{"compound": "O dangling bond with a single Hf back neighbor near the interface of an amorphous HfO2 film on monolayer WS2", "system": "2.0 Å from interface 1 on the amorphous HfO2 side", "method": "HISS", "remark": "one site in one model; a metastable level in HSE06; the same calculation in HSE06 missed its lab check", "E(+1/0) − E_v, 1L-WS2 [eV]": 0.55, "E(0/-1) − E_v, 1L-WS2 [eV]": 0.55}